DFT results

crystal, system, functional, remark, quadrupole coupling C_Q of ⁶⁷Zn [MHz], field-gradient asymmetry η
underdense amorphous InGaZnO₄ of density 5.53 g/cm³, "Zn atom (bonded to 4 O; 2.82 Å from the defect) at interstitial H (charge +1; as a hydroxyl; nearest metals In at 2.6 Å, In at 2.7 Å, Zn at 2.8 Å, Zn at 3.0 Å and In at 3.1 Å)", r²SCAN, such values missed their lab check; a learned potential made the glass, 20.1, 0.18